DFT results

- tetragonal InNaTe2 (I4/mcm): r2SCAN, of the electrons alone, at long wavelengths n_max − n_min 0.489, index of refraction 2.862